Calculated properties

When Lu$_{5}$Ge$_{3}$ [Pnma, no. 62] is calculated with r2SCAN, the shear modulus is 50 GPa and the Young modulus is 125 GPa.